Computed values

- clean W(110) surface, reaction MoCl5 → MoCl4* + Cl* at a full inhibitor layer of 1,2,4-triazole (bound by triazole → C2H3N3*; 2.7 per nm²), less one molecule per cell,, simulation cell cross-section 1.48 nm²: r²SCAN+rVV10 reacting Mo–Cl bond distance at the saddle point 2.81 Å, reacting Cl–W bond distance at the saddle point 2.76 Å